Calculated properties

(2×1)-reconstructed diamond(100) surface, each dimer carbon bonded to a single H, etch step (*C)2(*CH)CH + HCl(g) → (*C)2(*CH)CCl + H2(g) (HCl replacing H), 1.01 nm² surface cell by RPBE//r2SCAN+rVV10 (remark: r2SCAN+rVV10 missed its lab check on barriers) → activation energy from the adsorbed state 3.15 eV, energy of the transition state with respect to the infinitely separated reactants 3.22 eV, reverse barrier from the adsorbed products 2.26 eV, overall barrier height (greatest energy of any state above any preceding one, desorption steps included) 3.22 eV
hydroxylated α-cristobalite SiO2(101) (4.9 OH/nm², single silanols), etch step (*NH)SiF(CH3)2 + H2O(g) → *NH2 + SiF(CH3)2(OH)(g) (H2O breaking the last Si-N back bond), 1.63 nm² surface cell by HSE06-D3(BJ)//r2SCAN+rVV10 (remark: r2SCAN+rVV10 missed its lab check on barriers) → activation energy from the adsorbed state 1.23 eV, energy of the transition state with respect to the infinitely separated reactants 0.69 eV, reverse barrier from the adsorbed products 1.32 eV